DFT results

We ran r2SCAN meta-GGA on BaCu5S4 (Imm2, No. 44) and found that its ρ_calc is 5.51 g/cm³, its cohesive energy Ec is 3.98 eV atom⁻¹ and its D(EF) is 0.358 per eV per atom.
We ran r2SCAN meta-GGA on FeRu3Si4 (P4/mmm, No. 123) and found that its ρ_calc is 8.25 g/cm³, its cohesive energy Ec is 5.81 eV atom⁻¹ and its D(EF) is 0.204 per eV per atom.
We ran r2SCAN+rVV10 on LaPd2Pb (Pmma, No. 51) and found that its ρ_calc is 10.21 g/cm³, its formation energy with respect to competing phases is 13 meV atom⁻¹, its cohesive energy Ec is 4.82 eV atom⁻¹ and its D(EF) is 0.52 per eV per atom.
We ran DFT (PBE) on CsNi3Sn5 (P6/mmm, No. 191) and found that its ρ_calc is 6.16 g/cm³, its formation energy with respect to competing phases is 25 meV atom⁻¹, its cohesive energy Ec is 3.65 eV atom⁻¹ and its D(EF) is 0.64 per eV per atom.
We ran r2SCAN+rVV10 on BaBe2S3 (Cmcm, No. 63) and found that its ρ_calc is 3.53 g/cm³ and its cohesive energy Ec is 4.83 eV atom⁻¹.
When ordered AlSb0.5As0.5 (I-42d, No. 122) is calculated with r2SCAN+D4, the ρ_calc is 4.05 g/cm³ and the formation energy with respect to competing phases is 20 meV atom⁻¹.
When SrGaC3 (P6/mmm, No. 191) is calculated with r2SCAN meta-GGA, the ρ_calc is 4.22 g/cm³, the formation energy with respect to competing phases is -52 meV atom⁻¹, the cohesive energy Ec is 5.78 eV atom⁻¹ and the D(EF) is 0.23 per eV per atom.
When NpAl2Si (P4/mmm, No. 123) is calculated with r2SCAN meta-GGA, the ρ_calc is 7.30 g/cm³, the cohesive energy Ec is 4.40 eV atom⁻¹ and the D(EF) is 0.786 per eV per atom.
When Au6In3Pb (P-3m1, No. 164) is calculated with r2SCAN meta-GGA, the ρ_calc is 13.02 g/cm³, the formation energy with respect to competing phases is 28 meV atom⁻¹, the cohesive energy Ec is 3.22 eV atom⁻¹ and the D(EF) is 0.33 per eV per atom.
We ran r2SCAN+D4 on GeSe (P-3m1, No. 164) and found that its ρ_calc is 4.29 g/cm³ and its formation energy with respect to competing phases is 89 meV atom⁻¹. As measured, GeSe (Pnma) has a density of 5.6 g/cm³.
We ran r2SCAN+rVV10 on Na2PdCl4 (P21/c, No. 14) and found that its ρ_calc is 3.13 g/cm³, its formation energy with respect to competing phases is 32 meV atom⁻¹ and its cohesive energy Ec is 3.21 eV atom⁻¹.
We ran r2SCAN+rVV10 on KTl2InCl4 (Imm2, No. 44) and found that its ρ_calc is 5.35 g/cm³ and its cohesive energy Ec is 3.10 eV atom⁻¹.
We ran r2SCAN meta-GGA on SiS2 (I212121, No. 24) and found that its ρ_calc is 2.37 g/cm³, its formation energy with respect to competing phases is 62 meV atom⁻¹ and its cohesive energy Ec is 4.22 eV atom⁻¹. In experiments on SiS2 (Ibam), the cohesive energy is 4.21 eV per atom (heats of formation). In experiments on SiS2 (orthorhombic, Ibam), the density is 2.02 g/cm³.
When Ti2NbMo2Cu3 (P4/mmm) is calculated with r2SCAN meta-GGA, the ρ_calc is 8.10 g/cm³, the formation energy with respect to competing phases is 47 meV atom⁻¹, the cohesive energy Ec is 4.93 eV atom⁻¹ and the D(EF) is 0.49 per eV per atom.
We ran r2SCAN meta-GGA on Hf2IrGa8 (P4/mmm, No. 123) and found that its ρ_calc is 9.91 g/cm³, its formation energy with respect to competing phases is 28 meV atom⁻¹, its cohesive energy Ec is 4.28 eV atom⁻¹ and its D(EF) is 0.35 per eV per atom.
We ran DFT (PBE) on B2 RuGa and found that its ρ_calc is 10.22 g/cm³, its cohesive energy Ec is 4.96 eV atom⁻¹ and its D(EF) is 0.96 per eV per atom.
When AgSb3P12 (Pnma, No. 62) is calculated with r2SCAN meta-GGA, the ρ_calc is 3.61 g/cm³, the formation energy with respect to competing phases is 47 meV atom⁻¹ and the cohesive energy Ec is 3.18 eV atom⁻¹.
We ran r2SCAN meta-GGA on HfCuGe2 (P4/nmm, No. 129) and found that its ρ_calc is 9.98 g/cm³, its formation energy with respect to competing phases is -3 meV atom⁻¹, its cohesive energy Ec is 4.94 eV atom⁻¹ and its D(EF) is 0.38 per eV per atom.
When Ra2FeNbO6 (I4/mmm, No. 139) is calculated with r2SCAN meta-GGA, the ρ_calc is 8.25 g/cm³, the formation energy with respect to competing phases is 12 meV atom⁻¹ and the cohesive energy Ec is 5.85 eV atom⁻¹.
We ran r2SCAN+rVV10 on BiSF (R-3m, No. 166) and found that its ρ_calc is 6.62 g/cm³, its formation energy with respect to competing phases is 80 meV atom⁻¹ and its cohesive energy Ec is 3.53 eV atom⁻¹.
We ran r2SCAN meta-GGA on Si2(CN2)N2 (Aea2, No. 41) and found that its ρ_calc is 2.24 g/cm³, its formation energy with respect to competing phases is 84 meV atom⁻¹ and its cohesive energy Ec is 5.92 eV atom⁻¹.
When ZrPS (P4/nmm) is calculated with r2SCAN+rVV10, the ρ_calc is 5.06 g/cm³, the cohesive energy Ec is 5.65 eV atom⁻¹ and the D(EF) is 0.315 per eV per atom.
We ran r2SCAN+rVV10 on Sr3Br5Cl (P4/nmm) and found that its ρ_calc is 3.99 g/cm³, its formation energy with respect to competing phases is 34 meV atom⁻¹ and its cohesive energy Ec is 4.10 eV atom⁻¹.
We ran r2SCAN meta-GGA on TaPt5Si (P4/nmm, No. 129) and found that its ρ_calc is 18.12 g/cm³, its formation energy with respect to competing phases is 3 meV atom⁻¹, its cohesive energy Ec is 6.63 eV atom⁻¹ and its D(EF) is 0.32 per eV per atom.
When Ni2Sb2Te (P63mc) is calculated with r2SCAN meta-GGA, the ρ_calc is 7.91 g/cm³, the formation energy with respect to competing phases is 48 meV atom⁻¹, the cohesive energy Ec is 3.51 eV atom⁻¹ and the D(EF) is 0.61 per eV per atom.
When TmBe3N3 (P63/mmc, No. 194) is calculated with r2SCAN meta-GGA, the ρ_calc is 6.36 g/cm³ and the formation energy with respect to competing phases is 189 meV atom⁻¹.
We ran r2SCAN meta-GGA on CaSO4 (I41/a) and found that its ρ_calc is 3.31 g/cm³, its formation energy with respect to competing phases is 51 meV atom⁻¹ and its cohesive energy Ec is 5.07 eV atom⁻¹. Experimentally, CaSO4 (Cmcm) has a cohesive energy of 2887.8 kJ/mol (298.15 K, enthalpy of atomisation at 298 K). Experimentally, CaSO4 (anhydrite, Cmcm) has a density of 3 g/cm³.
We ran r2SCAN+rVV10 on CrSBr (Pmmn, No. 59) and found that its ρ_calc is 4.09 g/cm³, its formation energy with respect to competing phases is -3 meV atom⁻¹ and its cohesive energy Ec is 3.84 eV atom⁻¹. Measurements on it find a density of 4.148 g/cm³ (single crystal, 100 K, X-ray density, single-crystal X-ray diffraction).
We ran r2SCAN meta-GGA on W10NiC10 (P3m1) and found that its ρ_calc is 14.93 g/cm³, its cohesive energy Ec is 7.69 eV atom⁻¹ and its D(EF) is 0.147 per eV per atom.
We ran r2SCAN meta-GGA on ZrRhAs (Pnma) and found that its ρ_calc is 9.02 g/cm³, its formation energy with respect to competing phases is -123 meV atom⁻¹, its cohesive energy Ec is 5.82 eV atom⁻¹ and its D(EF) is 0.07 per eV per atom.
We ran r2SCAN meta-GGA on ZrBe2 (P6/mmm) and found that its ρ_calc is 4.43 g/cm³, its formation energy with respect to competing phases is 23 meV atom⁻¹, its cohesive energy Ec is 4.62 eV atom⁻¹ and its D(EF) is 0.56 per eV per atom. In the lab, it shows a density of 4.429 g/cm³ (X-ray density).
When LaIn3 (Pm-3m, No. 221) is calculated with r2SCAN+rVV10, the ρ_calc is 7.55 g/cm³, the formation energy with respect to competing phases is -41 meV atom⁻¹, the cohesive energy Ec is 3.64 eV atom⁻¹ and the D(EF) is 0.57 per eV per atom.